HSE06 on r2SCAN geometries run on 4H-SiC (P63mc) with Zn on 1.56% of the Si sites (7.6×10²⁰ cm⁻³), periodic array of neutral dopants, site beside 4 C (hexagonal), at the undoped r2SCAN lattice, site symmetry 3m, no spin-orbit coupling (remark: not checked against measurements; another form is close in energy, and other methods may prefer it; the valence band edge is ill-defined) finished: theoretical ⟨E_IB⟩ − E_V of the lowest minority-spin gap impurity band = 0.36 eV, theoretical minimum energy of the lowest spin-minority impurity band in the band gap, measured from the valence band maximum = 0.32 eV, theoretical maximum energy of the lowest minority-spin defect band in the gap above the valence band edge = 0.53 eV, fractional occupancy of the lowest in-gap impurity band in the minority spin channel = 91 %, Zn character of the lowest minority spin in-gap impurity band = 18 %, weight of the lowest minority-spin in-gap impurity band on the atoms neighboring Zn = 42 %
LAK on r2SCAN geometries run on 4H-SiC:Cd (P63mc, 1.56% of C sites, [Cd] = 7.6×10²⁰ cm⁻³), charge-neutral periodic doping, hexagonal site bonded to 4 silicon atoms, cell fixed to the undoped r2SCAN lattice, dopant site symmetry 3m, no spin-orbit interaction (remark: not checked against measurements) finished: theoretical ⟨E_IB⟩ − E_V of the lowest minority-spin gap impurity band = 1.91 eV, theoretical minimum energy of the lowest spin-minority impurity band in the band gap, measured from the valence band maximum = 1.84 eV, theoretical maximum energy of the lowest minority-spin defect band in the gap above the valence band edge = 1.96 eV, fractional occupancy of the lowest in-gap impurity band in the minority spin channel = 100 %, Cd character of the lowest minority spin in-gap impurity band = 28 %, weight of the lowest minority-spin in-gap impurity band on the atoms neighboring Cd = 30 %
HSE06 on r2SCAN geometries run on 3C-SiC (F-43m) containing 1.5×10²¹ cm⁻³ of substitutional Tl_C (3.12% of the C sublattice), neutral dopants on a regular lattice, r2SCAN cell of the dopant-free crystal, SOC off (remark: not checked against measurements) finished: theoretical ⟨E_IB⟩ − E_V of the lowest minority-spin gap impurity band = 1.74 eV, theoretical minimum energy of the lowest spin-minority impurity band in the band gap, measured from the valence band maximum = 1.74 eV, theoretical maximum energy of the lowest minority-spin defect band in the gap above the valence band edge = 2.14 eV, fractional occupancy of the lowest in-gap impurity band in the minority spin channel = 100 %, Tl character of the lowest minority spin in-gap impurity band = 31 %, weight of the lowest minority-spin in-gap impurity band on the atoms neighboring Tl = 27 %